Simulation summary

ZnGeTeO$_{6}$ [P312, trigonal] by r²SCAN -> electron Frohlich coupling 1.49, electron polaron binding 92 meV, electron polaron mass 0.38 m_e, hole Frohlich coupling 6.19, mean longitudinal polar phonon 61 meV
Ni2Mo3O8 [P63mc] by r2SCAN+U -> energy above hull 127 meV/atom, density 6.23 g/cm³
Rb2MnH5 [P4/mmm] by r²SCAN -> rms displacement at 298 K (Rb, c) 0.135 Å, rms displacement at 298 K (Rb, perpendicular to c) 0.180 Å, rms displacement at 298 K (Mn, c) 0.116 Å, rms displacement at 298 K (Mn, perpendicular to c) 0.123 Å, rms displacement at 298 K (H, c) 0.191 Å, rms displacement at 298 K (H, perpendicular to c) 0.191 Å
La$_{2}$Pt$_{2}$O$_{5}$ [P4$_{2}$/m, tetragonal] by r²SCAN -> rms displacement along one axis at 298 K (La) 0.070 Å, rms displacement along one axis at 298 K (Pt) 0.060 Å, rms displacement along one axis at 298 K (O) 0.076 Å
Rb$_{3}$(B$_{12}$H$_{12}$)Br [R$\bar{3}$m, rhombohedral], hole carriers by r2SCAN + SOC -> highest power factor over relaxation time (300 K) 9.7 ×10¹⁰ W/(m K² s), highest power factor over relaxation time (600 K) 10 ×10¹⁰ W/(m K² s), highest power factor over relaxation time (900 K) 9.5 ×10¹⁰ W/(m K² s)
Rb$_{4}$Mg$_{3}$H$_{10}$ [Cmce, orthorhombic], hole carriers by r2SCAN + SOC -> Seebeck coefficient at 900 K (doping 1e+18 per cm³) 773 μV/K, Seebeck coefficient at 900 K (doping 1e+19 per cm³) 574 μV/K, Seebeck coefficient at 900 K (doping 1e+20 per cm³) 376 μV/K, Seebeck coefficient at 900 K (doping 1e+21 per cm³) 182 μV/K
Cu$_{2}$InBSe$_{4}$ [I$\bar{4}$, tetragonal] by r²SCAN -> rms displacement along one axis at 298 K (Cu) 0.126 Å, rms displacement along one axis at 298 K (In) 0.101 Å, rms displacement along one axis at 298 K (B) 0.092 Å, rms displacement along one axis at 298 K (Se) 0.091 Å
ordered Sr$_{0.75}$Ca$_{0.25}$Te [Cmmm, orthorhombic], hole carriers by r2SCAN + SOC -> highest power factor over relaxation time (300 K) 5.3 ×10¹⁰ W/(m K² s), highest power factor over relaxation time (600 K) 14 ×10¹⁰ W/(m K² s), highest power factor over relaxation time (900 K) 25 ×10¹⁰ W/(m K² s)